Calculated properties

According to PET-OMat-S (machine-learned potential), ZnSiN2 in I-42d (+1% biaxial strain in the (110) plane) has a lowest optical-branch frequency at the BZ center (negative for an imaginary mode) of 165.5 cm-1.